According to PBE, a neutral S vacancy (site 4 of 4) in KCrP2S7 (space group C2) (33-atom cell) has a largest host-atom relaxation distance of 0.421 Å.
According to PBEsol, the neutral point defect Sn$_{i}$ in SnCdTe$_{2}$ (space group R$\bar{3}$m) (28-site supercell) has a largest host-atom relaxation distance of 2.757 Å.
At the PBE level, a neutral H interstitial in InCu7O4 (space group P2/m) (24-atom cell) shows a largest host-atom relaxation distance of 1.201 Å.
At the LDA level, the neutral point defect Ge$_{i}$ in ordered Ge$_{0.3}$Si$_{0.7}$ (space group Cm) (30-site supercell) shows a largest host-atom relaxation distance of 0.197 Å.
According to PBE, a neutral N interstitial in IrCu2 (space group P-3m1) (under -1.5% of biaxial strain in the (0001) plane ({111} on the underlying cubic axes), 27-atom cell) has a largest host-atom relaxation distance of 0.139 Å.
According to PBEsol, the neutral point defect Xe$_{i}$ in NaCuSe (space group P4/nmm) (24-site supercell) has a largest host-atom relaxation distance of 2.389 Å.
According to LDA, the neutral point defect V$_{F}$ (next to 1 Co, 1 Fe and 2 Na) in Na$_{2}$FeCoF$_{6}$ (space group C2/m) (30-site supercell) has a largest host-atom relaxation distance of 0.142 Å.
At the PBEsol level, a neutral Ge interstitial in GeSi2N4 (space group Pm) (42-atom cell) shows a largest host-atom relaxation distance of 0.326 Å.
According to PBE, the neutral point defect H$_{i}$ in cuprite-type Ag$_{2}$O (24-site supercell) has a largest host-atom relaxation distance of 0.861 Å.
According to r²SCAN, the neutral point defect Hf$_{i}$ in HfZr$_{2}$TiO$_{8}$ (space group I$\bar{4}$) (24-site supercell) has a largest host-atom relaxation distance of 0.292 Å.
According to PBEsol, the neutral point defect C$_{i}$ in bct Sn (space group I4/mmm) (32-site supercell) has a largest host-atom relaxation distance of 0.262 Å.
According to PBE+D3(BJ), the neutral point defect Li$_{i}$ in MoSSe (space group P$\bar{6}$m2) (36-site supercell) has a largest host-atom relaxation distance of 1.420 Å.